Simulation summary

With RPBE, we obtain for BH3 adsorbed on bare cubic TaN(100), distorted (coverage 0.65 per nm², intact) (remark: the thin slab distorts; the surface is metastable, as it has a lower form) a shortest bond from adsorbate B to surface N of 1.52 Å.

Calculations on an O atom (bonded to 3 In; 2.81 Å from the defect) at an O vacancy (charge 0; the missing O was bonded to 2 In and 1 Ga; nearest metals In at 1.6 Å, Ga at 1.7 Å, In at 2.2 Å, In at 3.1 Å and Zn at 3.5 Å) in amorphous multicomponent oxide with In, Ga and Zn cations in a mole ratio of 3:1:1 with r²SCAN (remark: such values missed their lab check; a learned potential made the glass) yield an electric quadrupole coupling constant C_Q of the O-17 nucleus of 5.83 MHz and an electric field gradient asymmetry parameter of 0.10.